## atomic Cl adsorbed on graphite(0001), surface coverage 0.77 /nm²
r2SCAN+rVV10 results
remark: not checked against measurements
E<sub>slab</sub>+ads − E<sub>slab</sub> − E<sub>ads</sub>,free: -0.89 eV
binding energy relative to ½ Cl<sub>2</sub> (negative = more stable than ½ Cl<sub>2</sub>): 0.42 eV

## Si-terminated PtSi(011) slab (axes b < a < c) carrying adsorbed SiF<sub>3</sub>I
RPBE//rev-vdW-DF2 results
remark: the same calculation in rev-vdW-DF2 missed its lab check
chemisorption or physisorption energy (negative if bound): 0.18 eV
formation energy with HF(g), SiH<sub>4</sub>(g), HI(g) and H<sub>2</sub>(g) as reference species: -3.80 eV

## CH<sub>3</sub>NH<sub>2</sub> adsorbate on the Hf/N-terminated HfN(100) facet
optB88-vdW//rev-vdW-DF2 results
remark: the same calculation in rev-vdW-DF2 missed its lab check; the program warned about an electronic state
chemisorption or physisorption energy (negative if bound): -1.28 eV
formation energy (gas-phase references: CH<sub>4</sub>, NH<sub>3</sub>, H<sub>2</sub>): -0.25 eV

## NH3 adsorbed on Si(100)-(2×1), with one H on each dimer atom, coverage 0.85 per nm², intact
r2SCAN+rVV10 results
remark: not checked against measurements
E<sub>slab</sub>+ads − E<sub>slab</sub> − E<sub>ads</sub>,free: -0.26 eV

## Si<sub>2</sub>Cl<sub>6</sub> on amorphous Al<sub>2</sub>O<sub>3</sub> with 7.2 OH/nm², associative (non-dissociative) adsorption at 0.90 nm⁻²
RPBE-D3//r2SCAN+rVV10 results
remark: not checked against measurements; one small patch, and a learned potential made the glass; the surface is metastable, as it has a lower form; a bond of the surface opens
E<sub>slab</sub>+ads − E<sub>slab</sub> − E<sub>ads</sub>,free: -1.02 eV

## EtSH adsorbed on amorphous SiO2 with 2.1 OSiMe3 and 2.1 OH per nm², associative (non-dissociative) adsorption at 0.69 nm⁻²
r2SCAN+rVV10 results
remark: not checked against measurements; distant slab atoms move, so it may depend on the cell's size; one small patch, and a learned potential made the glass; the surface is metastable, as it has a lower form
E<sub>slab</sub>+ads − E<sub>slab</sub> − E<sub>ads</sub>,free: -0.50 eV

## EtOH adsorbed on bare monoclinic HfO2(001), associative (non-dissociative) adsorption at 0.95 nm⁻²
rev-vdW-DF2//r2SCAN+rVV10 results
remark: the surface is metastable, as it has a lower form; at best metastable, as a reacted form is lower in r2SCAN+rVV10
E<sub>slab</sub>+ads − E<sub>slab</sub> − E<sub>ads</sub>,free: -1.62 eV

## SiH<sub>4</sub> on the AlN(0001) surface with 3/4 ML NH<sub>2</sub> and 1/4 ML NH<sub>3</sub> on the top Al atoms, associative (non-dissociative) adsorption at 1.00 nm⁻²
rev-vdW-DF2//r2SCAN+rVV10 results
remark: not checked against measurements; the slab has an unscreened polarization field
E<sub>slab</sub>+ads − E<sub>slab</sub> − E<sub>ads</sub>,free: -0.20 eV

## O<sub>3</sub> on OH-terminated 4H-SiC(0001), all top-layer Si dangling bonds capped by OH, associative (non-dissociative) adsorption at 1.02 nm⁻²
RPBE-D3//r2SCAN+rVV10 results
remark: not checked against measurements; the gap nearly closes, so it's sensitive to the cell and method; an idealized termination
E<sub>slab</sub>+ads − E<sub>slab</sub> − E<sub>ads</sub>,free: -0.16 eV

## H2O adsorbed on amorphous Ta2O5 with 4.7 OH per nm², coverage 0.79 per nm², intact
rev-vdW-DF2//r2SCAN+rVV10 results
remark: not checked against measurements; one small patch, and a learned potential made the glass; the surface is metastable, as it has a lower form
E<sub>slab</sub>+ads − E<sub>slab</sub> − E<sub>ads</sub>,free: -0.70 eV

## AlFI<sub>2</sub> adsorbate on the Al/Co-terminated CoAl(110) facet
optB88-vdW//rev-vdW-DF2 results
remark: the same calculation in rev-vdW-DF2 missed its lab check; an adsorbate has partly split; some starts fell apart, so it may be short-lived
chemisorption or physisorption energy (negative if bound): -3.31 eV
energy of formation from Al(s), HF(g), HI(g) and H<sub>2</sub>(g): -6.62 eV

## Cl<sub>2</sub> adsorbed on the Ir(111)(2×2)-O surface with O in fcc hollows at 1/4 ML, associative (non-dissociative) adsorption at 0.98 nm⁻²
RPBE results
remark: not checked against measurements; at best metastable, as a reacted form is lower in r2SCAN+rVV10
E<sub>slab</sub>+ads − E<sub>slab</sub> − E<sub>ads</sub>,free: -0.36 eV